Computed values

At the B1WC level, triclinic C9Fe3O9Te2 [P-1] (at 1 GPa) shows a calculated VBM–CBM gap of 2.69 eV.

At the PBEsol+D3 level, monoclinic O2BrF [Cc] shows a ΔE_f of -0.28 eV/atom.

At the PET-OMat-S (machine-learned potential) level, cubic TiV4Mo [F-43m] shows a V/N of 14.5 Å³ per atom.

According to PET-OMat-S+D3(BJ) (machine-learned potential), K5AgO2Se [P4/mmm] (+1% uniaxial strain along [001]) has a V/N of 28.3 Å³ per atom.

According to rev-vdW-DF2, SrGaSiH [P3m1] (+1.2% biaxial strain in the (10-10) plane) has an E_strained − E_unstrained of 1.732 meV per atom and a mean in-plane stress (negative in compression) of 1.276 GPa.

According to DFT-r2SCAN, tetragonal BaAl2ZrO6 [P4/mmm] has a V/N of 10.5 Å³ per atom.

According to PET-OMat-S (machine-learned potential), CuHf [Pm-3m] has a V/N of 16.9 Å³ per atom.

At the DFT-HSE06 level, cubic CaZn7O12 [Im-3] (on the lattice of CaMn7O12) shows a calculated VBM–CBM gap of 0.00 eV.